DFT results

- a-InGaZnO4 (cooling rate 3 K/ps), O atom (bonded to 2 In and 2 Zn; 3.80 Å from the defect) at interstitial H (charge -1; as a hydroxyl; nearest metals Ga at 2.4 Å, Ga at 2.5 Å, Zn at 2.5 Å, Ga at 2.8 Å and In at 2.8 Å): HSE06 on r2SCAN geometries (remark: such values missed their lab check; a learned potential made the glass; the structure isn't a minimum in HSE06; metals trap two of the electrons, and in HSE06 such forms are almost never as stable as charge +1; includes a lasting rearrangement of the glass) ¹⁷O C_Q 2.63 MHz